Computed values

Crystal & Space group & Method & Remark & Heat of formation [eV/atom] \\
\hline
Mn$_{2}$Pb & P6$_{3}$/mmc & r2SCAN & doubtful & 0.2 \\
CsRbGeBr4 & I4mm & PET-MAD-S 1.6 (machine-learned potential) & - & -1.5 \\